Computed values

β-Si3N4(0001) with 6.0 NH2 and 6.0 NH per nm², etch step (*N)2(*NH)Si(OH) + HCl(g) → (*N)2(*NH)SiCl + H2O(g) (HCl replacing OH), 1.50 nm² cell by HSE06-D3(BJ)//r2SCAN+rVV10 (remark: not checked against measurements) => relative energy of the separated products (separated reactants = 0) 0.21 eV, ΔE_rxn from isolated reactants to adsorbed products (before desorption) -0.23 eV, desorption energy of the gas-phase product 0.44 eV
reaction SiH3CH3* → CH3* + SiH3* on Ni/Si-terminated NiSi(111) precovered with 1.9 dmap per nm², 1.54 nm² cell, dmap: 1-dimethylamino-2-propoxide by optB88-vdW//rev-vdW-DF2 (remark: not checked against measurements; an adsorbed state may be short-lived; the layer has a lower arrangement that the search missed) => reaction energy at infinite separation of the adsorbed species -1.13 eV
CH2CH* fragmentation step giving CH2* + CH* on an Rh(100) slab by RPBE//rev-vdW-DF2 (remark: not checked against measurements) => reaction energy at infinite separation of the adsorbed species -0.30 eV
formation of Al(N(CH3)2)3Cl* and RuCl(CO)3* from Al(N(CH3)2)3* and RuCl2(CO)3* on the Al/Ru termination of RuAl(110) by r2SCAN+rVV10//rev-vdW-DF2 (remark: this method puts whole depositions too far uphill; the slab's lower magnetic state isn't used) => reaction energy at infinite separation of the adsorbed species -0.52 eV
the reaction SiH2Cl2* → SiH2Cl* + Cl* on Co/Si-terminated CoSi(100) precovered with 0.6 iPr-dad per nm², 1.56 nm² cell, iPr-dad: 1,4-diisopropyl-1,4-diazabutadiene by rev-vdW-DF2 (remark: not checked against measurements; an adsorbed state may be short-lived) => reaction energy at infinite separation of the adsorbed species -0.24 eV
the reaction Al(CH3CH(CH2)CH3)2(acac)* → Al(CH3CH(CH2)CH3)2* + acac* on Al/Cu-terminated θ-CuAl2(101), acac: acetylacetonate by optB88-vdW//rev-vdW-DF2 (remark: this method puts whole depositions too far uphill) => reaction energy at infinite separation of the adsorbed species 0.12 eV
Ge(111) with a full layer of H, one on each top Ge atom, etch step (*Ge)2GeI2 → the surface without it + GeI2(g) (GeI2 leaving; once the site has reacted with 1 HI), 1.25 nm² cell by RPBE//r2SCAN+rVV10 (remark: r2SCAN+rVV10 missed its lab check on desorption) => overall reaction energy to the desorbed products 0.32 eV
surface step Al(C2H5)Cl2* → AlCl2* + C2H5* on Al-terminated ZrAl3(110) with the D0₂₃ structure by optB88-vdW//rev-vdW-DF2 (remark: this method puts whole depositions too far uphill) => reaction energy at infinite separation of the adsorbed species 0.32 eV
low-cristobalite SiO2(101) carrying 4.9 single (Q³) SiOH groups per 100 Å², reaction O-H* + O-AlMe2* → (O)2AlMe* + CH4 (later ligand exchange; following O-H* + AlMe3 → O-AlMe2* + CH4; the grafted Al is bonded to one O and one OH of the surface), 1.63 nm² cell by HSE06-D3(BJ)//r2SCAN+rVV10 with a CCSD(T) cluster correction (remark: not checked against measurements) => reaction energy ΔE with the products at infinite separation -0.73 eV, reaction energy to the adsorbed products, before desorption -0.91 eV, desorption energy E_des of the gaseous product 0.18 eV
the reaction HCOOH* → COOH* + H* on Ir(111) precovered with 1.9 (MeCp) per nm², 1.61 nm² cell by rev-vdW-DF2 (remark: not checked against measurements) => reaction energy at infinite separation of the adsorbed species -0.81 eV
bond-breaking step CH3CH2OH* → CH2CH2OH* + hydrogen adatom on molybdenum (110) with a preadsorbed PF3 density of 3.6 nm⁻², 1.12 nm² cell by optB88-vdW//rev-vdW-DF2 (remark: not checked against measurements) => reaction energy at infinite separation of the adsorbed species -0.44 eV
reaction Ni(tmeda)* → Ni(CH3N(CH2)CH2CH2N(CH3)CH3)* + H* on Al-terminated Ni2Al3(10-11), tmeda: tetramethylethylenediamine by r2SCAN+rVV10//rev-vdW-DF2 (remark: this method puts whole depositions too far uphill) => reaction energy at infinite separation of the adsorbed species -0.30 eV